crystal & symmetry & functional & result & expt. \\
\hline
Y(CO3)F & P-62m & r²SCAN & me* (DOS) 4.1 m0; electron effective density of states (Nc) at 300 K 2e+20 per cm³; energy separation between the two lowest conduction bands 0.07 eV; effective mass (holes) 2.5 m0; hole DOS effective mass 9.0 m0; effective density of states at the valence band edge at 300 K 6.8e+20 per cm³ & - \\
Li2NpScSe4 & No. 10 & r²SCAN & me* (DOS) 0.47 m0; electron effective density of states (Nc) at 300 K 8.2e+18 per cm³; CB1–CB2 separation within the CBM spin channel 0.08 eV; E_CBM(opposite spin) − E_CBM 0.23 eV; effective mass (holes) 0.67 m0; hole DOS effective mass 1.0 m0 & - \\
strontium tantalum oxynitride & No. 40 & r²SCAN & me* (DOS) 1.4 m0; electron effective density of states (Nc) at 300 K 4.4e+19 per cm³; energy separation between the two lowest conduction bands 0.00 eV; effective mass (holes) 1.2 m0; hole DOS effective mass 3.1 m0; effective density of states at the valence band edge at 300 K 1.4e+20 per cm³ & - \\
F6PdTl3 & No. 87 & r²SCAN & me* (DOS) 6.8 m0; electron effective density of states (Nc) at 300 K 4.5e+20 per cm³; CB1–CB2 separation within the CBM spin channel 0.35 eV; effective mass (holes) 1.0 m0; hole DOS effective mass 1.3 m0; effective density of states at the valence band edge at 300 K 3.6e+19 per cm³ & - \\
2H-tantalum(IV) sulfide & No. 194 & r2SCAN+rVV10 & me* (DOS) 6.7 m0; electron effective density of states (Nc) at 300 K 4.4e+20 per cm³; CB1–CB2 separation within the CBM spin channel 0.00 eV; effective mass (holes) 1.5 m0; hole DOS effective mass 3.6 m0; effective density of states at the valence band edge at 300 K 1.7e+20 per cm³ & - \\
C5H13N3O4S & No. 2 & r2SCAN+rVV10 & me* (DOS) 6.7 m0; electron effective density of states (Nc) at 300 K 4.3e+20 per cm³; energy separation between the two lowest conduction bands 0.37 eV; effective mass (holes) 7.7 m0; hole DOS effective mass 10 m0; effective density of states at the valence band edge at 300 K 7.9e+20 per cm³ & - \\
BiMgO6Pu & No. 163 & r²SCAN & me* (DOS) 2.0 m0; electron effective density of states (Nc) at 300 K 7.1e+19 per cm³; CB1–CB2 separation within the CBM spin channel 0.10 eV; effective mass (holes) 2.1 m0; hole DOS effective mass 4.2 m0; effective density of states at the valence band edge at 300 K 2.1e+20 per cm³ & - \\
Ba6O17Sc2Ti4 & No. 194 & r²SCAN & me* (DOS) 2.5 m0; electron effective density of states (Nc) at 300 K 1e+20 per cm³; energy separation between the two lowest conduction bands 0.00 eV; effective mass (holes) 2.9 m0; hole DOS effective mass 3.0 m0; effective density of states at the valence band edge at 300 K 1.3e+20 per cm³ & - \\
CrMg14MnO16 & No. 47 & r2SCAN+U & me* (DOS) 4.4 m0; electron effective density of states (Nc) at 300 K 2.3e+20 per cm³; CB1–CB2 separation within the CBM spin channel 0.40 eV; effective mass (holes) 8.5 m0; hole DOS effective mass 7.1 m0; effective density of states at the valence band edge at 300 K 4.7e+20 per cm³ & - \\
CsAsPo2 & R-3m & r2SCAN+rVV10 & me* (DOS) 0.088 m0; electron effective density of states (Nc) at 300 K 6.6e+17 per cm³; energy separation between the two lowest conduction bands 1.51 eV; effective mass (holes) 0.74 m0; hole DOS effective mass 3.3 m0; effective density of states at the valence band edge at 300 K 1.5e+20 per cm³ & - \\
NaLi2YCl6 & R3 & r²SCAN & me* (DOS) 14 m0; electron effective density of states (Nc) at 300 K 1.3e+21 per cm³; energy separation between the two lowest conduction bands 0.01 eV; effective mass (holes) 6.8 m0; hole DOS effective mass 9.6 m0; effective density of states at the valence band edge at 300 K 7.4e+20 per cm³ & - \\
PbSr5Te6 & No. 12 & r2SCAN+rVV10 & me* (DOS) 0.94 m0; electron effective density of states (Nc) at 300 K 2.3e+19 per cm³; energy separation between the two lowest conduction bands 0.40 eV; effective mass (holes) 1.1 m0; hole DOS effective mass 1.7 m0; effective density of states at the valence band edge at 300 K 5.7e+19 per cm³ & - \\
lithium trifluoroberyllate & No. 15 & r²SCAN & me* (DOS) 0.72 m0; electron effective density of states (Nc) at 300 K 1.5e+19 per cm³; energy separation between the two lowest conduction bands 3.01 eV; effective mass (holes) 5.1 m0; hole DOS effective mass 8.1 m0; effective density of states at the valence band edge at 300 K 5.8e+20 per cm³ & - \\
F8FeNa2Tc & No. 65 & r2SCAN+U & me* (DOS) 18 m0; electron effective density of states (Nc) at 300 K 1.9e+21 per cm³; CB1–CB2 separation within the CBM spin channel 0.16 eV; E_CBM(opposite spin) − E_CBM 1.33 eV; hole DOS effective mass 21 m0; effective density of states at the valence band edge at 300 K 2.4e+21 per cm³ & - \\
Ba5MnN5 & C2/m & r²SCAN & me* (DOS) 4.8 m0; electron effective density of states (Nc) at 300 K 2.7e+20 per cm³; CB1–CB2 separation within the CBM spin channel 0.02 eV; effective mass (holes) 5.3 m0; hole DOS effective mass 6.6 m0; effective density of states at the valence band edge at 300 K 4.2e+20 per cm³ & - \\
Rb2SnTe4Th & No. 10 & r2SCAN+rVV10 & me* (DOS) 1.3 m0; electron effective density of states (Nc) at 300 K 3.8e+19 per cm³; energy separation between the two lowest conduction bands 0.56 eV; effective mass (holes) 0.74 m0; hole DOS effective mass 1.1 m0; effective density of states at the valence band edge at 300 K 2.9e+19 per cm³ & - \\
CsMgPS4 & No. 11 & r2SCAN+rVV10 & me* (DOS) 0.76 m0; electron effective density of states (Nc) at 300 K 1.6e+19 per cm³; energy separation between the two lowest conduction bands 0.52 eV; effective mass (holes) 1.7 m0; hole DOS effective mass 4.9 m0; effective density of states at the valence band edge at 300 K 2.8e+20 per cm³ & - \\
Gd2H2ICl3 & P3m1 & r2SCAN+rVV10 & me* (DOS) 19 m0; electron effective density of states (Nc) at 300 K 2.1e+21 per cm³; CB1–CB2 separation within the CBM spin channel 0.00 eV; effective mass (holes) 1.7 m0; hole DOS effective mass 3.6 m0; effective density of states at the valence band edge at 300 K 1.7e+20 per cm³ & - \\
PbNpBr6 & R-3 & r2SCAN+rVV10 & me* (DOS) 5.6 m0; electron effective density of states (Nc) at 300 K 3.3e+20 per cm³; CB1–CB2 separation within the CBM spin channel 0.01 eV; E_CBM(opposite spin) − E_CBM 0.70 eV; effective mass (holes) 2.9 m0; hole DOS effective mass 3.5 m0 & - \\
cadmium(II) sulfide & No. 59 & r2SCAN+rVV10 & me* (DOS) 0.19 m0; electron effective density of states (Nc) at 300 K 2e+18 per cm³; energy separation between the two lowest conduction bands 1.50 eV; effective mass (holes) 0.76 m0; hole DOS effective mass 1.1 m0; effective density of states at the valence band edge at 300 K 2.8e+19 per cm³ & CdS (P63mc): hole mass 0.8 m_e (300 K) \\
Cs3NaW2O8 & P-3m1 & r²SCAN & me* (DOS) 5.4 m0; electron effective density of states (Nc) at 300 K 3.2e+20 per cm³; energy separation between the two lowest conduction bands 0.00 eV; effective mass (holes) 9.2 m0; hole DOS effective mass 11 m0; effective density of states at the valence band edge at 300 K 9.5e+20 per cm³ & - \\
Cl6KMnV & No. 149 & r2SCAN+U+rVV10 & me* (DOS) 2.7 m0; electron effective density of states (Nc) at 300 K 1.1e+20 per cm³; CB1–CB2 separation within the CBM spin channel 1.69 eV; E_CBM(opposite spin) − E_CBM 1.30 eV; effective mass (holes) 5.0 m0; hole DOS effective mass 3.7 m0 & - \\
AlHO4Sr3 & No. 140 & r²SCAN & me* (DOS) 1.9 m0; electron effective density of states (Nc) at 300 K 6.4e+19 per cm³; energy separation between the two lowest conduction bands 0.04 eV; effective mass (holes) 2.4 m0; hole DOS effective mass 4.9 m0; effective density of states at the valence band edge at 300 K 2.8e+20 per cm³ & - \\
ordered Sc0.25Al0.75N & No. 8 & r²SCAN & me* (DOS) 0.34 m0; electron effective density of states (Nc) at 300 K 4.9e+18 per cm³; energy separation between the two lowest conduction bands 0.61 eV; effective mass (holes) 4.0 m0; hole DOS effective mass 7.8 m0; effective density of states at the valence band edge at 300 K 5.5e+20 per cm³ & - \\